Simulation summary

## Co-segregated Cu(111)/Mo(110) coincidence interface, solute coverage 1 atom per 1.11 nm², 10:8 coincidence cell, 5.3° rotation, Mo strained 0.3% and -1.7%
RPBE results
remark: not checked against measurements; an idealized interface, with no sites tried inside the Mo
segregation energy from a substitutional site in bulk Cu (negative if bound) (most stable site): -0.34 eV

## Fe impurity at the coincidence-matched Cu(111)/Ta(110) (bcc) heterointerface, solute coverage 1 atom per 0.78 nm², 14:10 coincidence cell, 10.2° rotation, Ta strained 3.1% and -2.7%
RPBE results
remark: not checked against measurements; an idealized interface, with no sites tried inside the Ta
segregation energy from a substitutional site in bulk Cu (negative if bound) (most stable site): -0.34 eV

## P at the fcc Cu Σ27(115)[1$\bar{1}$0] symmetric tilt grain boundary, on the most open Cu site of the GB, 1 solute/1.00 nm²
r²SCAN results
remark: this method missed its lab check
segregation energy from a substitutional site in bulk Cu (negative if bound): 0.15 eV

## Ge at the coincidence interface of Cu(111) with Ti-terminated TiN(111), one solute atom per 0.66 nm², matched at 4:3 surface cells, rotated by 30°, TiN strained by -2.4% and -2.4%
PBEsol results
remark: not checked against measurements; an idealized interface, with no sites tried inside the TiN
segregation energy from a substitutional site in bulk Cu (negative if bound) (most stable site): -0.55 eV